According to ωB97M-V/C-PCM//B3LYP-D4, the aqueous oxidation of the Si-Si bond of SiH(OH)-SiH2 in the ring SiH(OH)(SiH2)3 (a cluster model of amorphous silicon) by H2O2 (microsolvated by 3 additional H2O, c(etchant) = 1 mol/L, oxidation in multiple steps) (remark: this method missed its lab check; in ωB97M-V/SMD it lies below a neighboring minimum, so is no barrier from that side) has a ΔG‡(TS1) vs. separated reactants (Si–O formation + H transfer, 25 °C) of 59.0 kJ mol⁻¹.

At the ωB97M-V/C-PCM//B3LYP-D4 level, the cleavage of the Si-N bond in Si(NH$_{2}$)F$_{2}$-N(SiH$_{3}$)$_{2}$ (Si3N4 cluster model) by aqueous F⁻ in the presence of NH$_{4}$⁺ (3 additional explicit water molecules, 1 M preassociated etchant, associative pathway) (remark: this method missed its lab check; the vibrations don't confirm a saddle) shows a first transition-state free energy referenced to the reactants at infinite separation (silicon–fluorine bond formation, 25 °C) of 42.1 kJ mol⁻¹.